optB88-vdW gives CaCu₂Ag₂ [I4/mmm] a near-Fermi-level density of states (DOS, window half-width ≈ 0.2 eV) of 0.370 states/eV per atom.